SrLaFeTiO6 [F-43m, cubic] by LAK → density of states within about 0.2 eV of the Fermi level 0.544 states/eV per atom, spin polarisation near the Fermi level -36.20 %, largest spin moment on one atom 2.257 μB
CuPt-ordered In0.5Ga0.5P, at the lattice parameters of InAlP2 by DFT-r2SCAN → hole mass (harmonic mean over directions) 0.205 m_e
TaSTe [P-6m2, hexagonal] by r²SCAN+rVV10 → formation energy -0.76 eV per atom
Hf3TaSe7Te [P3m1, trigonal], +3% [0001] uniaxial strain by DFT-r2SCAN → density of states within about 0.4 eV of the Fermi level 0.255 states/eV per atom
trigonal Te [P3121], +0.75% shear strain between [1-100] and [11-20] by PBE+D3(BJ) → lowest optical phonon at the zone centre (negative if imaginary) 80.51 cm⁻¹
Mg3InGaO6 [R3m, rhombohedral] by DFT-PBE (remark: doubtful) → hole mass (harmonic mean over directions) 2.295 m_e
BiSbSe3, isolated sheet, ε_biax = +4% in plane by DFT-r2SCAN → calculated smallest direct gap 1.127 eV
Sr2ScS3F [I4mm, tetragonal], P = 1.5 GPa by revPBE (remark: doubtful) → electron effective mass 0.38 electron masses
K3ClI2 [P-3m1, trigonal], (11-20)-plane biaxial strain: -2.4% by DFT-r2SCAN → strain normal to the (11-20) plane 2.011 %
Ni2GaAs [Pmc21, orthorhombic], sheared by +3% between the [010] and [001] axes by vdW-DF-C09 → density of states within about 0.2 eV of the Fermi level 0.380 states/eV per atom
ordered AlSb0.5As0.5 [R3m, rhombohedral], (0001)-plane biaxial strain: -2.4% by PET-OMat-S (machine-learned potential) (remark: without LO-TO splitting) → highest zone-center phonon 355 cm⁻¹
PtBi2 [P31m] by WC → density of states within about 0.2 eV of the Fermi level 0.405 states/eV per atom
CsN3 [P4/mmm] by DFT (LDA) (remark: without LO-TO splitting) → highest zone-center phonon 2152 cm⁻¹; vs expt.: CsN3 (I4/mcm): highest zone-centre phonon 2022 cm⁻¹ (azide antisymmetric stretch (nu3), infrared active)
ordered PbS0.5Se0.5 [P4/mmm, tetragonal] by DFT-PBE → volume 28.6 Å³ per atom
cubic K2SiF6 [Fm-3m], -0.8% uniaxial strain along [001] by PBE+D3 → energy relative to the unstrained cell 0.172 meV/atom, uniaxial stress, positive in tension -0.190 GPa
WSe2, isolated sheet, ε_biax = -0.5% in plane by GFN1-xTB (tight binding) (remark: doubtful) → electron effective mass 0.49 electron masses